DFT results

δ-AuSn (101̄0), film 11.3 angstroms in thickness | PBE (remark: doubtful: it includes the strain energy of another functional's geometry) | surface energy γ 0.56 J/m²
In₂NP (112̄0) in P3m1, no. 156, film 5.8 angstroms in thickness | WC (remark: doubtful: it includes the strain energy of another functional's geometry) | surface energy γ 0.70 J/m²
ordered W₀.₅Mo₀.₅Si₂ (100) in C2/m, no. 12, film 15.7 angstroms in thickness | MACE-MPA-0 (machine-learned potential) | surface energy γ 2.22 J/m²
Bi₂O₂Te (101) in I4/mmm, no. 139, film 7.7 angstroms in thickness | PBE | surface energy γ 0.34 J/m²
MgGaN (100) in P4/nmm, no. 129, film 4.8 angstroms in thickness | PBEsol | surface energy γ 1.59 J/m²
Cu3Ni in Pm-3m, (111) surface, 4.1 Å film | PBE | surface energy γ 1.90 J/m²
ordered W₀.₅Mo₀.₅N (100) in Imm2, no. 44, film 7.1 angstroms in thickness | SevenNet-l3i5 (machine-learned potential) | surface energy γ 1.68 J/m²
VW3Si8 in Immm, (010) surface, 11.8 Å film | r2SCAN+rVV10 (remark: doubtful: it includes the strain energy of another functional's geometry) | surface energy γ 2.84 J/m²
MgHg₂ (110) in I4/mmm, no. 139, film 5.5 angstroms in thickness | PBE | surface energy γ 0.29 J/m²
WSiO₄ (110) in I4₁md, no. 109, film 6.5 angstroms in thickness | r2SCAN | surface energy γ 1.13 J/m²
Sc4AlN5 in Immm, (010) surface, 8.9 Å film | PBEsol | surface energy γ 1.24 J/m²
HfWC (112̄0) in P3m1, no. 156, film 4.7 angstroms in thickness | PBE | surface energy γ 2.84 J/m²
PtSn4 in Ccce, (001) surface, 6.4 Å film | PBE (remark: doubtful: it includes the strain energy of another functional's geometry) | surface energy γ 0.58 J/m²
Ru₂NiAl₃ (100) in Cmmm, no. 65, film 8.2 angstroms in thickness | PBEsol | surface energy γ 2.52 J/m²
ordered In₀.₅Ga₀.₅Sb (100) in Pmn2₁, no. 31, film 8.9 angstroms in thickness | PBE+D3 (remark: doubtful: it includes the strain energy of another functional's geometry) | surface energy γ 0.45 J/m²
Zr₃CN₂ (101̄0) in P3̄m1, no. 164, film 5.6 angstroms in thickness | PET-OMAD-S (machine-learned potential) | surface energy γ 3.00 J/m²